Computed values

With HSE06 hybrid DFT, we obtain for Y2Ir2In (space group Immm) (-3% biaxial strain in the (100) plane) (remark: without LO-TO splitting) an ω_max(Γ) of 205 1/cm.